Within PBE+D3(BJ), the (11-20) surface of RbLuOS (R3m) (5.5 Å film) is found to have an electron affinity χ of 2.22 eV.

Within revTPSS, the rutile MgF₂(0 0 1) surface (P4₂/mnm) (d_slab = 4.6 Å) is found to have an electron affinity χ of 1.65 eV.

A film, in (001) orientation, of PbS (approximately 12 Å thick) was studied in r²SCAN+rVV10, where its electron affinity χ equals 2.94 eV.

Within PBEsol, the ordered Sc₀.₅Al₀.₅N(11-20) surface (P3m1) (d_slab = 5.0 Å) is found to have an electron affinity χ of 2.59 eV.

A sheet of AuTlI4 (P21/c) (2 layers) was studied in rev-vdW-DF2, where its electron affinity χ equals 5.70 eV.

A nanosheet of BAs (P-6m2) (3-layer-thick film) was studied in LDA, where its electron affinity χ equals 4.39 eV.

Within PBEsol, a nanosheet of Si₄H is found to have an electron affinity χ of 3.83 eV.

The (11-20) surface of wurtzite CdTe (P63mc) (6.9 Å film) was studied in HSE06@PBE, where its electron affinity χ equals 3.35 eV. In experiments on CdTe (zinc blende, F-43m), the electron affinity is 4.3 eV.

A film, in (110) orientation, of ordered Zn₀.₅Cd₀.₅O (around 9 Å thick, {100} surface in the parent cubic setting, substitutional Ca on the outermost Cd sites) was studied in r2SCAN, where its electron affinity χ equals 3.18 eV.

Within r2SCAN, the Ge₂Sb₂Te₅(0 1 0) surface (Cm) (d_slab = 12.0 Å) is found to have an electron affinity χ of 4.02 eV.

Within LDA, a nanosheet of SnZnSe₂ (R3m) (2-layer-thick film) (remark: doubtful) is found to have an electron affinity χ of 4.20 eV.

the ordered Hf₀.₅Ti₀.₅O₂(1 0 0) surface (P-42₁m) (d_slab = 4.7 Å) was studied in PBE, where its electron affinity χ equals 4.15 eV.

Within PBEsol, the vacancy-ordered double perovskite Cs₂SnI₆(1 1 1) surface (d_slab = 20.9 Å) is found to have an electron affinity χ of 5.37 eV.

the ordered Mg₀.₅Zn₀.₅O(11-20) surface (P3m1) (d_slab = 4.9 Å) was studied in HSE06, where its electron affinity χ equals 2.96 eV.

A nanosheet of rhombohedral MoS₂ (2-layer-thick film) was studied in LDA (remark: doubtful), where its electron affinity χ equals 4.36 eV. Experimentally, MoS2 (P63/mmc) has an electron affinity of 4 eV.

Within r2SCAN, the ordered Hf₀.₅Zr₀.₅O₂(1 1 0) surface (I4₁/a) (d_slab = 3.6 Å) is found to have an electron affinity χ of 2.22 eV.

Within PBE+D3(BJ), the (11-20) surface of LiCl (P63mc) (13.7 Å film) is found to have an electron affinity χ of 1.91 eV.

Within PBE, the ordered SnS₀.₅Se₀.₅(11-20) surface (R-3m) (d_slab = 8.4 Å) is found to have an electron affinity χ of 3.67 eV.

Within vdW-DF2, the HfGeO₄(1 0 0) surface (Cmmm) (d_slab = 9.7 Å) is found to have an electron affinity χ of 7.32 eV.

Within HSE06@PBE, the alpha-Al₂O₃(10-11) surface (R-3c) (d_slab = 6.0 Å) is found to have an electron affinity χ of 2.77 eV. In experiments on Al2O3 (phase not stated), the electron affinity is 1.92 eV.

the InAlAsSb(11-20) surface (R3m) (d_slab = 4.4 Å) was studied in PBE, where its electron affinity χ equals 3.67 eV.

the CaC₂-II(0 1 0) surface (C2/c) (d_slab = 8.2 Å) was studied in PBE, where its electron affinity χ equals 3.29 eV.

Within r2SCAN, the (001) surface of BaMoS4 (I41/a) (8.1 Å film) is found to have an electron affinity χ of 4.41 eV.

Within PBE, the (010) surface of Cd2ZnSSe2 (Cm) (6.3 Å film) is found to have an electron affinity χ of 4.10 eV.